formula & case & theory & d(B–N) of the new bond in the product [Å] \\
\hline
otherwise uncovered AlN(10$\bar{1}$0) & reaction B(C2H5)3(g) + NH2* → NH(B(C2H5)2)* + C2H6(g) (exchange with a surface group; the two bonds swap partners) at a surface Al atom, H on an adjacent N atom, 1.23 nm² surface cell & r2SCAN+rVV10 & 1.40 \\